formula	space group	system	method	electron affinity [eV]
trigonal AlGaNP	P3m1	(11-20) surface, 5.3 Å film	r2SCAN	4.22
trigonal SnPb2S2Se	P3m1	(11-20) surface, 4.3 Å film	LDA	3.58